First-principles data

Calculations on SrTiO3(100) on a CdZnTe2(001) [zincblende (100)] substrate, fit 2 with r²SCAN+rVV10 yield a work per unit area to separate the interface into two free surfaces of 0.733 J m-2, a shortest distance across the interface of 1.91 angstrom and an interface dipole of -2.37 eV.
Calculations on SrSn(010) on a Cu3TaSe4(110) substrate with r²SCAN+rVV10 yield a shortest distance across the interface of 2.49 angstrom and an interface dipole of -1.24 eV.
Calculations on a Zn2V2O7(111)/MgF2(100) junction with r²SCAN+rVV10 with HSE06 band edges yield a valence band lineup (film measured from the substrate) of 2.94 eV and a conduction band lineup (film measured from the substrate) of -3.24 eV.
Calculations on Ag(111) on a ZrCoBi(110) substrate, fit 3 with r²SCAN+rVV10 yield a shortest distance across the interface of 2.71 angstrom and an interface dipole of 0.680 eV.
With r²SCAN+rVV10 with HSE06 band edges, we obtain for the IrO2(110)/SnO2(100) contact (remark: this method failed a lab check: a barrier's change between two metals on one substrate) an n-type Schottky barrier height of 0.359 eV and a p-type Schottky barrier height of 2.49 eV.
With r²SCAN+rVV10, we obtain for Ru(0001) on a Mn2Au(001) substrate, fit 2 a work per unit area to separate the interface into two free surfaces of 3.98 J m-2, a shortest distance across the interface of 2.39 angstrom and a work function of the film minus that of the substrate of 1.09 eV.
With r²SCAN+rVV10, we obtain for rhombohedral BaTiO3(11-20) on an InSb(110) substrate a work per unit area to separate the interface into two free surfaces of 0.604 J m-2, a shortest distance across the interface of 2.13 angstrom and an interface dipole of -0.651 eV.
Calculations on AgCl(110) on a BP(110) substrate with r²SCAN+rVV10 yield a work per unit area to separate the interface into two free surfaces of 1.23 J m-2, a shortest distance across the interface of 1.90 angstrom and an interface dipole of -0.500 eV.
With r²SCAN+rVV10, we obtain for WTe2(001) on a NdMg2(111) substrate a work per unit area to separate the interface into two free surfaces of 1.33 J m-2, a shortest distance across the interface of 3.01 angstrom and a work function of the film minus that of the substrate of 1.40 eV.
Calculations on R-3m Bi(0001) on I4/mmm Ca4P2O(101) with r²SCAN+rVV10 (remark: this method failed a lab check: work of separation) yield a work per unit area to separate the interface into two free surfaces of 0.658 J m-2.
Calculations on monolayer PtTe2 on Sc(0001) with r²SCAN+rVV10 (remark: the sheet didn't stay whole) yield a W_ad (unrelaxed) of 2.17 J m-2, an out-of-plane spacing between the 2D layer and the electrode of 2.35 angstrom, a WF of the contact of 3.72 eV and a sheet-induced vacuum level shift of 0.908 eV.
Calculations on TaN(10-11) (P-6m2) on a BaSe3(100) substrate, fit 3 with r²SCAN+rVV10 (remark: this method failed a lab check: work of separation) yield a work per unit area to separate the interface into two free surfaces of 3.45 J m-2.